crystal  space group  theory  largest on-site spin moment [Bohr magnetons]
O24 V1 Zr11  Pmm2, no. 25  DFT (PBE)  0.731
Cr1 O9 Rb2 Ti3  C2/m, no. 12  r2SCAN meta-GGA  2.020